{"formula": "tetragonal Zr3HfO8", "sg": "P-4m2", "xc": "GGA-PBE", "remark": "doubtful", "hole effective mass m_h* harmonically averaged over directions [m_0]": 1.477}
{"formula": "orthorhombic BiSeI (bismuth selenoiodide)", "sg": "Pnma", "case": "at the lattice parameters of BiSI", "xc": "r²SCAN+D3(BJ)", "remark": "doubtful", "hole effective mass m_h* harmonically averaged over directions [m_0]": 0.574}